| compound | space group | method | result |
|---|---|---|---|
| Li$_{2}$H | R$\bar{3}$m, No. 166 | rev-vdW-DF2 | ΔE$_{f}$ -0.27 eV per atom |
| PaPS | P21/c | r2SCAN+rVV10 | min ω$_{opt}$(Γ) 52 cm⁻¹; maximum phonon frequency ω$_{max}$ at Γ (with NAC) 362 cm⁻¹ |
| NaBaBr$_{3}$ | Pnma, No. 62 | r2SCAN | density 4.32 g/cm³; energy relative to competing phases 33 meV/atom; cohesive energy of the solid 3.64 eV per atom |
| Lu4ReTe2 | P4/mmm | r2SCAN+rVV10 | current spin polarisation (positive for majority spin) 0.0 %; root-mean-square Fermi speed ⟨v_F²⟩^(1/2) 3.36 10⁵ m/s; lowest Drude plasma frequency in any crystal direction 2.82 eV; ρλ product 21.5 10⁻¹⁶ Ω m²; ρλ figure of merit along the optimum axis 18.6 10⁻¹⁶ Ω m²; ρλ along the worst axis 23.3 10⁻¹⁶ Ω m² |
| NbWO$_{3}$Cl$_{4}$ | Cm, No. 8 | r2SCAN+rVV10, from the Fermi surface | average plasma frequency 0.71 eV |
| GeAs4Te7 | P-3m1 | optB86b-vdW | average volume per atom 27.7 Å³ per atom |
| NbWO2Cl6 | Imm2 | r2SCAN+rVV10 | density 3.73 g/cm³; energy relative to competing phases 24 meV/atom; cohesive energy of the solid 4.58 eV per atom |
| Cs2PtS2 | Immm | r2SCAN | density 5.97 g/cm³; energy relative to competing phases -70 meV/atom; cohesive energy of the solid 3.69 eV per atom |